HfTiMnIn (P4mm)
functional: r2SCAN meta-GGA
Curie temperature (Tc): 1200 K
magnetic ordering temperature in the mean-field approximation: 1740 K
Weiss temperature θW: 1740 K
magnon bandwidth W: 460 meV

AlMoBr7 (Pc)
functional: r2SCAN+U+rVV10
Curie temperature (Tc): 14 K
magnetic ordering temperature in the mean-field approximation: 23 K
Weiss temperature θW: 23 K
magnon bandwidth W: 11 meV
quadratic spin-wave dispersion coefficient: 31 meV Å²
exchange stiffness A: 0.08 pJ/m

RbSnVCl6 (P312)
functional: r2SCAN+U+rVV10
Curie temperature (Tc): 12 K
magnetic ordering temperature in the mean-field approximation: 26 K
Weiss temperature θW: 26 K
magnon bandwidth W: 10 meV

LiMnBr4 (P2/m)
functional: r2SCAN meta-GGA
Curie temperature (Tc): 113 K
magnetic ordering temperature in the mean-field approximation: 175 K
Weiss temperature θW: 175 K
magnon bandwidth W: 42 meV

Ti2WO6 (C2/m)
functional: r2SCAN+U
Curie temperature (Tc): 24 K
magnetic ordering temperature in the mean-field approximation: 44 K
Weiss temperature θW: 44 K
magnon bandwidth W: 26 meV
quadratic spin-wave dispersion coefficient: 20 meV Å²
exchange stiffness A: 0.17 pJ/m

nickel niobate (NiNb2O6) (P1)
functional: r2SCAN+U
Curie temperature (Tc): 17 K
magnetic ordering temperature in the mean-field approximation: 34 K
Weiss temperature θW: -27 K
magnon bandwidth W: 11 meV

La2CrVS6 (P21/c)
functional: r2SCAN meta-GGA
Curie temperature (Tc): 78 K
magnetic ordering temperature in the mean-field approximation: 108 K
Weiss temperature θW: 101 K
magnon bandwidth W: 43 meV
quadratic spin-wave dispersion coefficient: 89 meV Å²
exchange stiffness A: 0.86 pJ/m

ZnNi2O4 (I41/amd)
functional: r2SCAN+U
Curie temperature (Tc): 40 K
magnetic ordering temperature in the mean-field approximation: 49 K
Weiss temperature θW: 49 K
magnon bandwidth W: 43 meV
quadratic spin-wave dispersion coefficient: 68 meV Å²
exchange stiffness A: 0.79 pJ/m

Ag2NiO3 (P-3m1)
functional: r2SCAN meta-GGA
Curie temperature (Tc): 432 K
magnetic ordering temperature in the mean-field approximation: 544 K
Weiss temperature θW: -185 K
magnon bandwidth W: 710 meV

InCrAsO6 (P42nm)
functional: r2SCAN+U
Curie temperature (Tc): 44 K
magnetic ordering temperature in the mean-field approximation: 56 K
Weiss temperature θW: 56 K
magnon bandwidth W: 22 meV
quadratic spin-wave dispersion coefficient: 61 meV Å²
exchange stiffness A: 0.52 pJ/m

La4Sn2Bi (I-42d)
functional: r2SCAN meta-GGA
Curie temperature (Tc): 57 K
magnetic ordering temperature in the mean-field approximation: 64 K
Weiss temperature θW: 64 K
magnon bandwidth W: 223 meV

Ba4MgSn3O12 (Im-3m)
functional: r2SCAN meta-GGA
Curie temperature (Tc): 161 K
magnetic ordering temperature in the mean-field approximation: 206 K
Weiss temperature θW: 206 K
magnon bandwidth W: 458 meV